Q: What does ωB97X-D3(BJ) give for gaseous [TaF5]2 (name: tantalum pentafluoride dimer)?
A: The Hirshfeld partial charge on each tantalum atom is 0.94 e, the lowest Hirshfeld partial charge on any F atom is -0.21 e and the most positive stockholder (Hirshfeld) charge of any F atom is -0.16 e.

Task: estimate the LDA on r2SCAN geometries result for shear displacement of 1/2[1-11] across the (110) slip plane in tungsten disilicide in I4/mmm (interplanar spacing at the slip plane 2.34 Å, 3% tensile strain normal to the slip plane, work against the constant normal stress included) (remark: not checked against measurements).
Answer: unstable stacking-fault energy, relaxed only along the normal 2011 mJ/m²

Q: What does HSE06 give for the (401) twin grain boundary of β-Ga2O3 (remark: from thin grains and few k-points, so it can be tenths of an eV off; the two grains' band edges are offset, which narrows the gap)?
A: The calculated forbidden gap is 3.62 eV, the highest occupied state energy referenced to the bulk valence-band maximum is 0.22 eV and the lowest unoccupied state relative to the bulk CB minimum is -0.25 eV.

Task: estimate the r2SCAN result for the 4H polytype of SiC (P6₃mc) with antimony substituted for 6.25% of its silicon atoms (3.0×10²¹ dopants per cm³) (ordered array of neutral impurities on quasi-cubic (k) sites, 4 nearest-neighbor C, pure host's r2SCAN lattice, local symmetry 3m, spin-orbit coupling neglected) (remark: not checked against measurements).
Answer: calculated host Eg without dopants 2.605 eV

Task: estimate the HSE06 on r2SCAN geometries result for an In atom (bonded to 5 O; 3.87 Å from the defect) at an O vacancy (charge 0; the missing O was bonded to 2 In and 1 Ga; nearest metals In at 1.5 Å, In at 2.0 Å, Ga at 2.9 Å, Ga at 3.2 Å and In at 3.2 Å) in low-density amorphous InGaZnO4 (5.53 g/cm³) (remark: such values missed their lab check, which had only other elements; a learned potential made the glass).
Answer: C_Q(¹¹⁵In) -243 MHz

Task: estimate the HSE06 result for the point defect As_N in wurtzite aluminum nitride (charge +2, spin 1, about Cs symmetry, nucleus: Al with 3 N at 1.83 to 1.85 Å and 1 As at 2.37 Å, 2.37 Å from the atom with the most spin, mean of 2 alike) (remark: the isotropic part lacks core polarization).
Answer: principal ²⁷Al hyperfine coupling of smallest magnitude 1.25 MHz, ²⁷Al principal hyperfine constant Aii (middle in magnitude) -14.2 MHz and principal ²⁷Al hyperfine coupling of largest magnitude -14.5 MHz

Task: estimate the HSE06 result for tungsten atom replacing sulfur in a free-standing 2H-WS2 monolayer (remark: not checked against measurements).
Answer: defect formation energy (DFE) at q = 0 vs. W(bcc) and S(α) 6.81 eV, neutral-state formation energy at the W-rich chemical potential limit 5.44 eV and neutral-state formation energy at the S-rich chemical potential limit 9.56 eV

Task: estimate the LAK on r2SCAN geometries result for an O atom (of a hydroxyl; neighbours In at 2.24 Å (which has 6 O), In at 2.39 Å (5 O), In at 2.44 Å (6 O); H at 0.993 Å; 0.99 Å from the defect) at interstitial H (charge -1; as a hydroxyl; nearest metals In at 2.5 Å, In at 2.7 Å, Zn at 2.8 Å, Zn at 2.8 Å and In at 2.9 Å) in a-In–Ga–Zn–O with cation ratio In:Ga:Zn = 2:1:1 (remark: such values missed their lab check; a learned potential made the glass; the structure isn't a minimum in HSE06; metals trap two of the electrons, and in HSE06 such forms are almost never as stable as charge +1; includes a lasting rearrangement of the glass; the sign means little, as η is near 1).
Answer: ¹⁷O C_Q -5.34 MHz and η (EFG) 0.88

Q: What does r2SCAN+rVV10 give for the reaction Si-F + NH3 → Si-NH2 + HF of one molecule with one Si-F bond in amorphous fluorinated silicon oxide (SiOF) with 7 at.% fluorine (simulation cell Si36F8O68) (at one 1.58 Å bond picked as typical, with the attacked Si bonded to F at 1.58, O at 1.60, O at 1.61 and O at 1.61 Å, and the leaving F to 1 Si, with the molecule beside it, before it reacts) (remark: the glass is a bond-switching model)?
A: The leaving-group distance d(Si–F_lg) at the attacked Si is 1.59 Å, the distance from the molecule-derived N to the attacked Si site is 4.86 Å, the interatomic distance between the reacting molecule's N and the migrating H is 1.02 Å and the d(F_leaving–H_transferred) is 3.84 Å.

Task: estimate the HSE06 result for oxygen vacancy near the SiO2/Si(111) interface (2.2 Å into the amorphous SiO2 from interface 2, site bonded to 2 Si, EF at the VBM of Si, vs. O2 molecules) (remark: one site in one model; probably a metastable form; not checked against measurements).
Answer: ΔEf, charge state +2 5.85 eV and ΔEf, charge state +1 6.57 eV

Task: estimate the detailed balance with unit sticking on optB88-vdW//rev-vdW-DF2 result for the cyclo[CH2CH2CH2CHCH] surface species on rhodium (211) (remark: the same calculation in rev-vdW-DF2 missed its lab check on binding energies).
Answer: desorption rate constant at 200 °C, log10(k/s⁻¹) -2.1, desorption rate constant at 300 °C, log10(k/s⁻¹) 1.3 and desorption rate constant at 400 °C, log10(k/s⁻¹) 3.6

Task: estimate the RPBE ΔSCF on r2SCAN+rVV10 geometries result for a surface Ti atom (bonded to 8 Si, and to Cl and Al of the adsorbate; 0.1 Å above the adsorbate-free surface's top heavy atom) beside reacted AlCl3 (inserted into a surface bond) on bare C54-TiSi2(001) (coverage 0.64 per nm²) (remark: its lab check passed, but had no case like this; the thin slab distorts; the surface is metastable, as it has a lower form; its calibration, in a metal, may not carry over; other products may be lower).
Answer: Ti 2p3/2 core-level binding energy (CLBE, Fermi-level reference, aligned to one measured peak) 454.12 eV